Al8 Y3 Zn3 [Immm] / r2SCAN / interband imaginary permittivity ε″ at 3 eV: 23 / interband imaginary permittivity ε″ at 5 eV: 6.2